Simulation summary

We ran r²SCAN+rVV10 on the reaction Hf* + 4 F* + CH3COOH(g) → Hf vacancy + HfF3(CH3COO)(g) + HF(g) at a top Hf atom (originally bonded to 6 F; already out on the surface, 6.3 Å from its lattice site) on fluorinated monoclinic HfO₂(-111) surface at a F coverage of 18.3 nm⁻² (in a rebuilt form of the surface, 1.31 nm² cell) (remark: this method missed its lab check on which materials etch; the surface has many rebuilt forms, and lower ones may exist; the surface is metastable, as it has a lower form) and found that its energy of the overall reaction per atom removed is 2.65 eV.
We ran PBEsol on HSE06 geometries on the In–Ta complex (In_Hf–Ta_Hf) in monoclinic hafnium dioxide (charge -1, spin 1/2, about C1 symmetry, nucleus: O with 3 Hf at 2.12 to 2.27 Å and 1 Ta at 2.18 Å, 2.18 Å from the atom with the most spin) and found that its isotropic ¹⁷O hyperfine constant A_iso is 1.26 MHz, its uniaxial hyperfine constant b of the oxygen-17 nucleus (A∥ = a + 2b) is -3.10 MHz, its ¹⁷O quadrupolar coupling constant C_Q is 1.08 MHz and its ∫(ρ↑ − ρ↓) dV over the atom's Voronoi cell is 0.036 electrons.
When the Sc–H complex (Sc_Zr–Hᵢ) in monoclinic zirconium oxide (charge -1, spin 1/2, about C1 symmetry, nucleus: Zr with 7 O at 2.13 to 2.26 Å, with the most spin) is calculated with DD-PBE0 on HSE06 geometries (remark: hardly checked against measurements for such a metal; this charge is never the stable one; much of the isotropic part may be the PAW potential's error; the isotropic part is numerically unsure by about 3 MHz; the orbital term is left out, and may be large; the isotropic part lacks core polarization), the isotropic hyperfine parameter a for zirconium-91 is 73.2 MHz.
We ran HSE on the oxygen vacancy with an added nitrogen atom near the interface of monoclinic HfO₂(001) deposited on amorphous SiO₂ (0.6 Å into the amorphous SiO2 from interface 1) (remark: one site in one model; not checked against measurements) and found that its passivation reaction energy (negative if exothermic) exchanging atoms with N2 molecules (Fermi level at mid-gap of monoclinic HfO2) is 2.22 eV and its passivation reaction energy (negative if exothermic) from NH3, releasing 3/2 H2 (Fermi level at mid-gap of monoclinic HfO2) is 3.34 eV.
We ran HSE on the Zn–Zn complex (Zn_Al–Zn_Al) in alpha-aluminium oxide (charge -1, spin 1/2, about C1 symmetry, nucleus: Al with 6 O at 1.86 to 1.97 Å, 1.86 Å from the atom with the most spin) (remark: HSE06, which gave the structure, may spread the hole too far; the isotropic part lacks core polarization) and found that its isotropic component of the aluminum-27 hyperfine interaction is -13.0 MHz and its ²⁷Al anisotropic hyperfine constant b (A∥ = a + 2b) is 0.68 MHz.
When *Hf(NH₃)I₄ → *Hf(NH₂)I₄ + *H on the Hf/N-terminated HfN(100) facet is calculated with RPBE//rev-vdW-DF2 (remark: this method puts whole depositions too far uphill), the reaction energy with each species adsorbed separately is -0.61 eV.
When gaseous AlH3(PH3) (name: trihydrido(phosphine)aluminium) is calculated with G0W0@ωB97X-D3(BJ)//ωB97X-D3(BJ) (remark: not checked against measurements), the ionisation energy of occupied level 2, counted from the highest, degenerate levels grouped is 11.4 eV, the ionisation energy of occupied level 3, counted from the highest, degenerate levels grouped is 14.7 eV, the ionisation energy of occupied level 4, counted from the highest, degenerate levels grouped is 15.4 eV and the ionisation energy of occupied level 5, counted from the highest, degenerate levels grouped is 22.5 eV.
We ran r²SCAN with a full core hole on an O atom (neighbours In at 2.11 Å (which has 6 O), In at 2.14 Å (5 O), In at 2.15 Å (6 O), In at 2.25 Å (6 O)) in amorphous form of In₂O₃ (defect-free, quenched sample 6, 1 eV broadening, energy scale calibrated to ZnO's measured peak) (remark: not checked against measurements; a learned potential made the glass) and found that its O K-edge absorption cross section at the 1st of 2 peaks is 1.32 Mb and its O K-edge XAS peak cross-section (peak 2 of 2) is 0.70 Mb.
When the water-solvated [Al(C₁₀H₁₃N₂O₈)(H₂O)] complex (octahedral, singlet, ligand bound by 2 amine N and 3 carboxyl O, protonated at carboxyl O; ligand, in any protonation state: ethylenediaminetetraacetate) is calculated with ωB97M-V/SMD//B3LYP-D4 with no outer waters, the HOMO energy level (E_HOMO) is -10.256 eV, the E_LUMO (possibly a diffuse state) is 0.706 eV, the Gibbs energy of solvation in a continuum solvent is -228.5 kJ/mol and the total dipole μ_tot is 17.36 D.
When bulk AlAs (F-43m) in which Mg substitutes for 6.25% of the Al (N_Mg = 1.4×10²¹ cm⁻³) (periodic array of neutral dopants, at the undoped r2SCAN lattice, no spin-orbit coupling) is calculated with HSE06 on r²SCAN geometries (remark: not checked against measurements), the v_doped/v_undoped (band velocity at the Fermi surface, supercell folding corrected) is 0.94, the band-unfolding weight on the Fermi surface is 78 %, the Mg contribution to the band at the Fermi level is 1.6 % and the projected weight of the undoped band on the atom to be replaced, at the Fermi surface is 1.1 %.
When the reaction Pt(MeCp)(CH3)2* → Pt(CH3)2* + (MeCp)* on Pt(111) is calculated with harmonic transition-state theory on RPBE//rev-vdW-DF2 (remark: an adsorbate's ring lies on the surface, and has nearly left its metal), the log10 of the forward rate coefficient in s⁻¹ at 200 °C is 11.2, the log10 of the forward rate coefficient in s⁻¹ at 300 °C is 11.6 and the log10 of the forward rate coefficient in s⁻¹ at 400 °C is 12.0.
When the etch step (*As)(*AsCl)(*Cl)2InCl → the surface without it + InCl3(g) (InCl3 leaving; once the site has reacted with 3 Cl2) on bare InAs(110) (1.57 nm² cell) is calculated with ωB97M-V//r²SCAN+rVV10 (remark: not checked against measurements), the E_rxn to the isolated products is 1.48 eV.
When Si-doped rutile GeO₂ (P42/mnm) with 6.25% of the Ge sites substituted (2.2×10²¹ cm⁻³) (periodic array of neutral dopants, at the undoped r2SCAN lattice, no spin-orbit coupling) is calculated with TASK on r²SCAN geometries (remark: not checked against measurements), the dopant-induced VB edge shift (host-core reference) is 0.039 eV, the retained spectral weight at the valence band maximum (VBM) is 99 %, the Si contribution to the valence band maximum is 0.0 %, the shift of the conduction band minimum on doping, referenced to the host atomic cores is 0.051 eV, the spectral weight retained by the conduction band edge is 99 % and the Si character of the CBM is 1.5 %.
When B_Si at the Si core of the vacancy-type Frank partial dislocation in SiC (carborundum) in No. 186 (4H polytype, Burgers vector 1/4[0001], line along ⟨11-20⟩, fault plane (0001), lowest core structure found, one defect per 12.3 Å of line) is calculated with r²SCAN (remark: not checked against measurements), the Fermi level above the bulk VBM at which the defect at the core changes between charge states +1 and 0 is 1.12 eV, the Fermi level above the bulk VBM at which the defect at the core changes between charge states 0 and -1 is 1.51 eV and the Fermi level above the bulk VBM at which the defect in the bulk changes between charge states 0 and -1 is 0.11 eV.
We ran harmonic transition-state theory on RPBE//rev-vdW-DF2 on Al(CH₃CH(CH₂)CH₃)3Cl* → Al(CH₃CH(CH₂)CH₃)2Cl* + CH₃CH(CH₂)CH₃* on the Al-terminated D0₂₃ ZrAl₃(110) surface (remark: the barrier may be too low, as DFT didn't follow the whole path) and found that its log10 of the forward rate coefficient in s⁻¹ at 200 °C is 9.5, its log10 of the forward rate coefficient in s⁻¹ at 300 °C is 10.2, its log10 of the forward rate coefficient in s⁻¹ at 400 °C is 10.8 and its 300 °C reverse rate constant per site at unit coverages, log10(k/s⁻¹) is 6.6.
We ran HISS on an interstitial H atom near the interface of a Si₃N₄ layer on Si(111) (0.6 Å into the amorphous Si3N4 from interface 1, bonded to 1 N at charge +1, bonded to 1 Si at charge -1) (remark: one site in one model; a metastable level in HSE06; its rebonding leaves an atom further out short of a bond; the same calculation in HSE06 missed its lab check) and found that its thermodynamic charge-state transition energy (0/-1) from the top of the silicon valence band is 0.89 eV.